First-principles data

Compound; Space group; Case; Functional; Result
Cl2CuFRb; #140; (100) surface plane, 3.6 Å film; PBEsol; surface energy 0.19 J/m^2
CdHg2Se6Zn3; #25; -; r²SCAN; volume 25.9 A^3/atom
Co2In4La3; #143; neutral In-on-Co antisite (In_{Co}) (9-fold site), 27-atom cell; HISS; N(E) within ~0.4 eV of E_F 0.490 states/eV per atom
Al2In3N3P2; #8; -; PBEsol; B_0 111 GPa
HfZr12Zn3; P4/mmm; -; r²SCAN; N(E) within ~0.4 eV of E_F 0.975 states/eV per atom
AlFe2LaO6; #44; (100) surface plane, 11.1 Å film; HSE06; total magnetic moment per atom 1.00 μ_B/atom
PtSe5Ta; #63; -; rev-vdW-DF2; formation energy -0.52 eV per atom
β-Zn2V2O7; C2/m; -; r²SCAN; "lattice parameter a 6.500 Å; unit-cell edge length b 8.498 Å; unit cell dimension c 4.986 Å; lattice parameter β (conventional cell) 104.5 deg"
Al2NbTa; #123; -; r²SCAN; "lattice parameter a 3.987 Å; unit cell dimension c 4.180 Å"
CoLaN3; #2; -; r²SCAN; "lattice parameter a 4.219 Å; unit-cell edge length b 5.404 Å; unit cell dimension c 7.006 Å"
MnTa; #221; (110) surface plane, 12.8 Å film; MACE-MPA-0 (machine-learned potential); surface energy 2.51 J/m^2
IrIn3; Cmcm; neutral Ir vacancy, 24-atom cell; TM; N(E) within ~0.4 eV of E_F 0.364 states/eV per atom